r2SCAN molecular dynamics predicts that the recoil ejection of H from the surface of α-quartz SiO2(0001), bare surface closed by siloxane (Si–O–Si) bridges, with HCl added at 3.5 per nm² (5.906 eV H recoil perpendicular to and away from the surface, outermost site, 1 H–O surface bond, cell area 1.44 nm², 0 K, one run) has a kinetic energy of the hydrogen atom's motion normal to the surface at 1.73 fs into the trajectory of 3.54 eV, a kinetic energy of the hydrogen atom's motion normal to the surface at 4.29 fs into the trajectory of 1.07 eV, a kinetic energy of the hydrogen atom's motion normal to the surface at 9.49 fs into the trajectory of 0.32 eV, a kinetic energy of the hydrogen atom's motion normal to the surface at 16.7 fs into the trajectory of 0.25 eV and a kinetic energy of the hydrogen atom's motion normal to the surface at 23.25 fs into the trajectory of 0.25 eV.